compound & space group & method & remark & theoretical E$_g$^dir [eV] \\
\hline
In$_2$Ti$_6$O & Fm$\bar{3}$m & MS1 & doubtful: the gap is so narrow that the bands may be crossed or inverted & 0.160 \\